formula & symmetry & case & theory & remark & result \\
\hline
TiMo6Se6S2 & R-3 & - & r2SCAN & - & net magnetic moment 0.0 μB/atom \\
Cu$_{2}$GeO$_{4}$ & P4$_{2}$/mcm, tetragonal & - & r2SCAN+U & - & formation energy -1.2 eV/atom \\
Zr$_{3}$O & P6$_{3}$/mmc, hexagonal & (10$\bar{1}$3) face & r2SCAN & - & work function 3.7 eV \\
Mn$_{7}$Cu$_{2}$Ga$_{3}$ & Immm, orthorhombic & (0 1 0) face & r2SCAN & - & work function 4.3 eV \\
InOF & Pmmn & - & r2SCAN+rVV10 & - & formation energy -2.3 eV/atom \\
Sc$_{2}$Co$_{3}$Si & P6$_{3}$/mmc, hexagonal & - & PBEsol & - & density 6.24 g/cm³; energy above competing phases -28 meV/atom; states at Fermi level 0.76 per eV per atom \\
Ba3RuO5 & Pnma & - & r2SCAN & - & volume 18 Å³/atom \\
Bi$_{2}$IrO$_{5}$ & Immm, orthorhombic & - & r2SCAN+rVV10 & - & volume 14 Å³/atom \\
Zn$_{3}$FeO$_{4}$ & P$\bar{4}$m2, tetragonal & - & r2SCAN+U & - & net magnetic moment 0.0 μB/atom \\
TbMn$_{2}$Al$_{2}$C & P4/mmm, tetragonal & - & r2SCAN & - & volume 15 Å³/atom \\
Mo4CrFe3Si4 & Pm & - & r2SCAN & - & density 7.55 g/cm³; cohesive energy 5.17 eV/atom; states at Fermi level 0.552 per eV per atom \\
MgW$_{2}$CN$_{2}$ & P6$_{3}$/mmc, hexagonal & - & r2SCAN & - & bulk modulus 314 GPa \\
Bi$_{2}$InOsO$_{7}$ & Amm2, orthorhombic & - & HSE06 & - & calculated band gap 1.4 eV \\
La$_{3}$Mn$_{2}$C$_{3}$ & I4/mmm, tetragonal & - & r2SCAN & - & formation energy -0.1 eV/atom \\
ZnPtCrO$_{3}$ & Cm, monoclinic & - & r2SCAN+U & the magnetic order is undecided & largest atomic moment 2.40 μB; magnetisation 0.49 T; size of the spin polarisation at Fermi level 53 %; lead of parallel spins over the best other order 0.0 meV per magnetic atom \\
AlGe2MoN5 & Cmc21 & - & r2SCAN & - & formation energy -0.6 eV/atom \\
LiFe(SO4)F & C2/c & - & r2SCAN+U & - & largest atomic moment 3.38 μB; magnetisation 0.00 T; lead of parallel spins over the best other order -4 meV per magnetic atom \\
NiScO2 & R-3m & - & r2SCAN+U & - & bulk modulus 148 GPa \\
FeNiPd$_{2}$As$_{2}$ & P$\bar{4}$m2, tetragonal & - & r2SCAN & - & largest atomic moment 1.78 μB; magnetisation 0.00 T; size of the spin polarisation at Fermi level 0.00 %; lead of parallel spins over the best other order -64 meV per magnetic atom \\
SrNiIn2O5 & C2/m & - & r2SCAN+U & - & net magnetic moment 0.0 μB/atom \\
Ca$_{4}$C$_{3}$ & P$\bar{1}$, triclinic & - & r2SCAN & - & density 2.15 g/cm³; energy above competing phases 84 meV/atom; cohesive energy 4.57 eV/atom; states at Fermi level 0.37 per eV per atom \\
AlMo$_{3}$O$_{6}$ & R32, rhombohedral & - & r2SCAN & - & volume 10 Å³/atom \\
Ir5Bi & P21/m & - & r2SCAN & - & density 17.26 g/cm³; energy above competing phases 50 meV/atom; cohesive energy 6.28 eV/atom; states at Fermi level 0.77 per eV per atom \\
CoPt4Al3 & I4/mmm & - & r2SCAN & - & density 13.60 g/cm³; energy above competing phases 61 meV/atom; cohesive energy 5.61 eV/atom; states at Fermi level 0.26 per eV per atom \\
gamma-indium sesquiselenide & - & - & G0W0@r2SCAN (with r2SCAN's spin-orbit coupling added) & - & calculated least direct gap by G0W0 with spin-orbit coupling 2.17 eV; calculated excess of the least direct gap over the band gap by G0W0 with spin-orbit coupling 0.00 eV \\
rubidium ferrite & Pna2$_{1}$, orthorhombic & element: Fe & r2SCAN, contact part & - & contact hyperfine field at Fe 31.5 T \\
Ca$_{3}$V$_{2}$O$_{7}$ & Cmc2$_{1}$, orthorhombic & double counting: following, bands: r2scan, kelvin: 600 & r2SCAN+DMFT at 600 K, paramagnetic & - & gap of the paramagnet by DMFT 0.0 eV; paramagnet's largest lasting local moment along one axis by DMFT 0.69 μB; largest instantaneous local moment along one axis by DMFT 1.55 μB \\
Pr$_{2}$Cd$_{3}$Sb$_{4}$ & Cmcm, orthorhombic & non-spin-polarized & r2SCAN+rVV10 & - & volume 27 Å³/atom \\
Mo$_{3}$BN$_{5}$ & P1, triclinic & - & r2SCAN & - & volume 11 Å³/atom \\
magnesium scandium sulfide & Pbam, orthorhombic & - & r2SCAN & - & density 2.98 g/cm³; energy above competing phases 144 meV/atom; cohesive energy 5.00 eV/atom \\
FePdTe$_{2}$ & Pc, monoclinic & - & r2SCAN & - & volume 26 Å³/atom \\
Na2MnFe2(PO4)3 & C2/c & (110) surface & r2SCAN+U & - & surface energy 0.6 J/m2 \\